Computed values

At the HSE level, Ta$_2$AlC in Cm shows a mean atomic volume of 14 Å³/atom. According to optB86b-vdW, YZn$_2$AlSi in Imm2 has a mean atomic volume of 18 Å³/atom. At the SCAN level, Pb2Sn2SeSTe2 in P2/m shows a mean atomic volume of 30 Å³/atom. At the DFT-LDA level, ZnSnP$_2$ in P$\bar{4}$m2 shows a mean atomic volume of 22 Å³/atom.